Computed values

1. oxygen impurity at the Σ5 (210)[001] symmetric tilt boundary in fcc copper, 1.17 at/nm² of solute: PBEsol (remark: the same calculation in r2SCAN missed its lab check) ΔE_seg of the lowest-energy segregation site vs. the most stable bulk Cu site (negative = favourable) -1.17 eV